DFT results

HSE gives C19H20Ru (space group P-1) a theoretical VBM–CBM gap of 3.2 eV.

HSE gives triclinic Cd1 Cl8 Co2 Cs1 (space group P-1) a theoretical VBM–CBM gap of 0.2 eV.

HSE predicts that Sr4LaCo5O15 (space group C2) has a theoretical VBM–CBM gap of 0.0 eV.

HSE predicts that rhombohedral Br2 Ca2 S1 (space group R-3m) has a theoretical VBM–CBM gap of 4.6 eV.

r²SCAN predicts that tetragonal Cu3 La2 Pd1 Zn4 (space group P-4m2) has a theoretical VBM–CBM gap of 0.0 eV.

HSE gives α-silver(II) sulfate (space group C2/c) a theoretical VBM–CBM gap of 1.9 eV.

HSE gives monoclinic Br8 Cd2 Cs1 Sc1 (space group C2/m) a theoretical VBM–CBM gap of 3.5 eV.

HSE predicts that tetragonal Br2 Cs2 F4 Zr1 (space group I4/mmm) has a theoretical VBM–CBM gap of 5.7 eV.

HSE predicts that rhombohedral Ca1 F6 Rb4 (space group R-3c) has a theoretical VBM–CBM gap of 8.0 eV.

GW (G₀W₀@r2SCAN) gives rhombohedral Na1 Se2 Tb1 (space group R-3m) (remark: 4f levels left out) a theoretical VBM–CBM gap of 3.3 eV.

HSE gives monoclinic Br1 H1 Mn1 O1 (space group C2/m) a theoretical VBM–CBM gap of 4.3 eV.

HSE predicts that monoclinic Ag2 Rb2 Se4 U1 (space group C2/m) has a theoretical VBM–CBM gap of 1.9 eV.

GW (G₀W₀@r2SCAN) gives K2NiF4-type calcium orthogermanate a theoretical VBM–CBM gap of 5.9 eV.

HSE predicts that orthorhombic Cs4 H10 Mg3 (space group Cmce) has a theoretical VBM–CBM gap of 4.3 eV.

HSE predicts that tetragonal Bi5 Sb1 Sr8 (space group I-4) has a theoretical VBM–CBM gap of 0.0 eV.

HSE predicts that trigonal Ag1 Cs1 Fe2 I8 (space group P-3) has a theoretical VBM–CBM gap of 1.9 eV.

r²SCAN gives monoclinic Br1 Nd3 S8 Si2 (space group C2/c) (remark: 4f levels left out) a theoretical VBM–CBM gap of 3.1 eV.

HSE gives rhombohedral Ni1 S2 Te1 (space group R-3m) a theoretical VBM–CBM gap of 0.0 eV.

HSE gives monoclinic Te5 Ti1 (space group Cm) a theoretical VBM–CBM gap of 0.4 eV.

HSE gives Ca2VPt7P3 (space group I-4m2) a theoretical VBM–CBM gap of 0.0 eV.

r²SCAN predicts that tetragonal In1 Ta1 Ti2 (space group P4/mmm) has a theoretical VBM–CBM gap of 0.0 eV.

r²SCAN predicts that monoclinic Ge1 Ni2 S3 (space group Cc) has a theoretical VBM–CBM gap of 0.0 eV.

HSE predicts that orthorhombic C1 O5 Yb2 (space group Cmcm) has a theoretical VBM–CBM gap of 4.6 eV.

HSE predicts that rhombohedral Ac3 O8 Pu1 Rb4 (space group R-3m) has a theoretical VBM–CBM gap of 2.2 eV.

HSE gives La4Se7S (space group P1) a theoretical VBM–CBM gap of 0.6 eV.

HSE gives triclinic C21H13N3O2 (space group P-1) a theoretical VBM–CBM gap of 2.7 eV.

HSE predicts that orthorhombic F4 Ni1 Sr1 (space group Cmcm) has a theoretical VBM–CBM gap of 6.4 eV.

r2SCAN+rVV10 gives orthorhombic At1 Sc1 Se1 (space group Pmmn) a theoretical VBM–CBM gap of 1.4 eV.

r²SCAN gives orthorhombic Al1 La1 Ru1 (space group Pnma) a theoretical VBM–CBM gap of 0.0 eV.

HSE predicts that monoclinic Cl1 Gd1 O4 W1 (space group C2/m) has a theoretical VBM–CBM gap of 4.6 eV.

HSE gives FrAuSn2 (space group Cmcm) a theoretical VBM–CBM gap of 0.0 eV.

HSE predicts that orthorhombic Br5 Rb2 Ti1 (space group Pmmm) has a theoretical VBM–CBM gap of 2.6 eV.